Calculations on a (100) slab of PtNi<sub>4</sub>Cu<sub>4</sub> (I4/mmm, no. 139) (15.2 Å thick film) with EAM (force field) yield a γ<sub>surf</sub> of 2.05 J m⁻².
With HSE, we obtain for a (10-10) slab of Pd<sub>2</sub>Bi (P-62m, no. 189) (6.7 Å thick film) (remark: doubtful: it includes the strain energy of another functional's geometry) a γ<sub>surf</sub> of 0.86 J m⁻².
With HISS+SOC, we obtain for a (100) slab of BaIrGe (P4/nmm, no. 129) (8.4 Å thick film) (remark: doubtful: it includes the strain energy of another functional's geometry) a γ<sub>surf</sub> of 0.82 J m⁻².
With HSE, we obtain for a (010) slab of Cd<sub>4</sub>ZnS<sub>4</sub>Se (Imm2, no. 44) (8.1 Å thick film) a γ<sub>surf</sub> of 0.37 J m⁻².
With PBEsol+D3, we obtain for the (10-10) surface of Zn6Se5Te (P31m) (12.1 Å film) (remark: doubtful: it includes the strain energy of another functional's geometry) a γ<sub>surf</sub> of 0.59 J m⁻².
With GGA-PBEsol, we obtain for the (100) surface of LaRhSn2 (Cmcm) (11.3 Å film) a γ<sub>surf</sub> of 1.16 J m⁻².
With SevenNet-0 (machine-learned potential), we obtain for a (010) slab of ZrTiNbN<sub>3</sub> (C2/c, no. 15) (4.7 Å thick film) a γ<sub>surf</sub> of 2.16 J m⁻².
With vdW-DF2, we obtain for a (10-11) slab of hexagonal close-packed nickel (5.6 Å thick film) a γ<sub>surf</sub> of 1.88 J m⁻². In the lab, Ni (Fm-3m) shows a mean surface energy of 1.82 J/m².